InNiF6 [R-3] (+3% uniaxial strain along [0001], other dimensions held) was studied in DFT-r2SCAN (remark: without LO-TO splitting), where its highest optical phonon frequency at Γ equals 591 cm^-1.
tetragonal CdAg<sub>2</sub>TiS<sub>4</sub> [I-4, No. 82] was studied in r²SCAN+D3(BJ)-ATM (remark: without LO-TO splitting), where its highest optical phonon frequency at Γ equals 407 cm^-1.
Within DFT-r2SCAN, orthorhombic PtSi [Pnma] (remark: without LO-TO splitting) is found to have a highest optical phonon frequency at Γ of 411 cm^-1.
Within MACE-MPA-0 (machine-learned potential), trigonal HfNbSi<sub>2</sub>C<sub>4</sub> [P3m1, No. 156] (-2.25% biaxial strain in the (0001) plane, other dimensions held) (remark: without LO-TO splitting) is found to have a highest optical phonon frequency at Γ of 702 cm^-1.
Within DFT-r2SCAN, hexagonal Co<sub>6</sub>SiGe<sub>2</sub> [P-62m, No. 189] (remark: doubtful; without LO-TO splitting) is found to have a highest optical phonon frequency at Γ of 378 cm^-1.
tetragonal Pt<sub>2</sub>Pd<sub>3</sub> [I4/mmm, No. 139] (+1.5% biaxial strain in the (110) plane, other dimensions held) was studied in SevenNet-l3i5 (machine-learned potential) (remark: without LO-TO splitting), where its highest optical phonon frequency at Γ equals 156 cm^-1.
CsGaS2 [C2] was studied in DFT-PBEsol (remark: without LO-TO splitting), where its highest optical phonon frequency at Γ equals 390 cm^-1.
trigonal CdCo<sub>2</sub>O<sub>3</sub> [P3m1, No. 156] was studied in DFT-HSE06 (remark: not the ground state; without LO-TO splitting), where its highest optical phonon frequency at Γ equals 580 cm^-1.